Calculated properties

PBEsol predicts that a neutral sulfur-on-tin antisite in SnZnCu$_2$S$_4$ (P$\bar{4}$2c, no. 112) (pure-element reservoirs, 32-atom supercell) has a defect formation enthalpy ΔH$_f$ of 2.90 eV.
HSE06 predicts that a neutral niobium-site vacancy in W$_5$Nb$_2$Ta$_3$ (P2/m, no. 10) (pure-element reservoirs, 40-atom supercell) (remark: doubtful: it includes the strain energy of another functional's geometry) has a defect formation enthalpy ΔH$_f$ of 3.98 eV.
r2SCAN predicts that neutral interstitial iron in Fe$_2$Ba$_2$OSe$_2$F$_2$ (I4/mmm, no. 139) (pure-element reservoirs, 36-atom supercell) has a defect formation enthalpy ΔH$_f$ of 3.53 eV.
PBEsol gives a neutral cobalt-site vacancy (site 2 of 5) in Ni$_5$Co$_7$ (Pmm2, no. 25) (36-atom host supercell, Co-rich regime) a defect formation enthalpy ΔH$_f$ of 2.02 eV.